First-principles data

We ran r²SCAN on Nd<sub>11</sub>Ni<sub>4</sub>In<sub>9</sub> (space group Cmmm, #65) and found that its volume is 26 Å³/atom.